Simulation summary

lead tin sulfide (PbSnS$_{2}$) (space group Pmmn, orthorhombic), (100) surface, 4.1 Å thick film
functional: hybrid DFT (HSE06)
ionization energy: 5.21 eV

In$_{2}$Sb$_{4}$Te$_{9}$ (space group Cm, monoclinic), atomically thin sheet, layer count 2
functional: rev-vdW-DF2
remark: doubtful
ionization energy: 5.23 eV

RbHg2InTe4 (space group I222), (010) surface, 8.8 Å film
functional: hybrid DFT (HSE06)
ionization energy: 6.04 eV

CdZn$_{3}$Se$_{2}$Te$_{2}$ (space group P3m1, trigonal), (11$\bar{2}$0) surface, 10.5 Å thick film
functional: HISS
ionization energy: 6.06 eV

magnesium beryllium telluride (MgBe$_{2}$Te$_{3}$) (space group Cc, monoclinic), (010) surface, 18.9 Å thick film
functional: DFT (PBEsol)
ionization energy: 5.32 eV

Mn$_{2}$As$_{2}$O$_{7}$ (space group C2/m, monoclinic), (110) surface, 5.2 Å thick film
functional: DFT (r2SCAN)
remark: not the ground state
ionization energy: 6.36 eV

Pb4SSe2Te (space group P4/mmm), (110) surface, 15.4 Å film
functional: r2SCAN+rVV10
ionization energy: 4.39 eV

ordered Sb$_{2}$S$_{0.5}$Te$_{2.5}$, neutral tellurium vacancy (V$_{\mathrm{Te}}$) (site 5 of 5) in a sheet, supercell of 20 atoms
functional: BLYP
remark: doubtful
ionization energy: 4.32 eV

Na3VBr6 (space group C2), (100) surface, 6.7 Å film
functional: hybrid DFT (HSE06)
remark: doubtful: this k-mesh is coarse for a metal
ionization energy: 7.25 eV

BaCuBi (space group P-6m2), (11-20) surface, 4.6 Å film
functional: DFT (PBEsol)
ionization energy: 3.06 eV

Cs2KCrBr6 (space group Fm-3m), (110) surface, 11.8 Å film
functional: DFT (r2SCAN)
ionization energy: 6.13 eV

HfSn2S6, sheet
functional: TM
ionization energy: 6.95 eV